{"formula": "monoclinic TiHfSiGe", "sg": "Pm", "case": "arsenic substitutional on germanium (As_Ge) (9-fold site), 12.5% As", "xc": "DFT (PBEsol)", "lattice constant a [Å]": 5.149, "lattice constant b [Å]": 3.752, "lattice constant c [Å]": 6.721, "mean distance from the doped site to its 9 nearest neighbours [Å]": 2.707, "change in volume per atom [%]": 0.016}
{"formula": "orthorhombic AlInSc2N4", "sg": "Pmm2", "case": "cadmium substitutional on aluminum (Cd_Al), 1 in 4", "xc": "DFT (PBEsol)", "remark": "doubtful", "net spin moment of the cell [μB]": 0.349, "largest spin moment on one atom [μB]": 0.052}
{"formula": "hexagonal TiAs", "sg": "P6_3/mmc", "case": "neutral arsenic vacancy defect (Vac_As) (site 2 of 2), 32-atom cell, As-rich", "xc": "r2SCAN meta-GGA", "remark": "doubtful: it includes the strain energy of another functional's geometry", "formation energy [eV]": 3.68}
{"formula": "graphite (C)", "sg": "P63/mmc", "case": "neutral H interstitial, 36-atom cell", "xc": "rVV10", "remark": "doubtful: the moment doesn't fit the electron count, so bands are partly filled on this k-mesh", "theoretical gap between filled and empty levels [eV]": 0.000}
{"formula": "rhombohedral Au3Na2KSb2", "sg": "R3m", "xc": "DFT (PBE)", "hole mass (harmonic mean over directions) [m_e]": 0.283, "highest zone-centre vibration of the computed cell [cm⁻¹]": 198.7}
{"formula": "orthorhombic Hf2CSi (100) surface", "sg": "Pmn2_1", "case": "9.6 Å film", "xc": "DFT (PBEsol)", "surface energy [J/m²]": 2.23}
{"formula": "wurtzite AlP (10-10) surface", "case": "6.7 Å film", "xc": "DFT (PBE)", "ionization energy [eV]": 5.77}
{"formula": "ThRh2Si2", "sg": "I4/mmm", "case": "(100) surface, 8.1 Å film", "xc": "r²SCAN+SOC", "theoretical band gap [eV]": 0.00}
{"formula": "FeCo", "sg": "Pm-3m", "case": "(110) surface, 11.9 Å film", "xc": "DFT (PBEsol)", "mean distance to the nearest neighbour [Å]": 2.390, "distance between the film's outermost nuclei [Å]": 9.971, "shortest distance between two atoms [Å]": 2.324}
{"formula": "NaLiNb2O6", "sg": "R3", "xc": "SCAN", "theoretical band gap [eV]": 3.58}
{"formula": "alpha-quartz GeO2", "case": "neutral interstitial fluorine (F_i), 27-atom cell, Ge-rich", "xc": "DFT-LDA", "remark": "doubtful: it includes the strain energy of another functional's geometry", "formation energy [eV]": -0.35}
{"formula": "monoclinic Li2CO3", "sg": "C2/m", "xc": "DFT (PBEsol)", "remark": "doubtful: it includes the strain energy of another functional's geometry", "formation energy [eV per atom]": -1.87, "experiment": "Li2CO3 (C2/c): formation enthalpy -1215.9 kJ/mol (298 K)"}